DFT results

A hafnium-for-zirconium substitution (site 2 of 2) in ordered Zr<sub>0.8</sub>Ti<sub>0.2</sub>N [R-3m] (x_Hf = 25%) was studied in PBEsol+DMFT, where its largest lasting moment of a d shell in the paramagnet equals 0.113 μB and its largest instantaneous moment of a d shell equals 1.423 μB.